Calculated properties

Within r2SCAN+rVV10, the etch step (*Si)3SiF + HCl(g) → (*Si)2SiClF + *SiH (HCl breaking the Si-Si back bond) on F-Si(111) surface with each top Si atom singly terminated (simulation box with 1.15 nm² in-plane area) is found to have a vibrational zero-point correction to ΔE‡ with respect to the pre-reaction adsorption complex of -0.08 eV, a zero-point energy difference, transition state minus isolated reactants of -0.06 eV, a ΔZPE for reactant adsorption of 0.02 eV and a ΔE_ZPE for forming the product from the separated reactants of 0.06 eV.